r2SCAN with the gap of HSE06, with independent particles gives Bi4 O11 Sr1 Ta2 Te1 (#26) (gap: HSE06, wavelength: 248, period: 100, width: 30, height: 240) a film's refractive index n at 248 nm of 2.76 and a film's extinction coefficient k at 248 nm of 1.59.

r2SCAN with the gap of HSE06, with independent particles predicts that ordered Ga0.6Al1.4Se3 (#9) has a film's extinction coefficient k at 193 nm of 1.84 and a film's refractive index n at 193 nm of 2.66.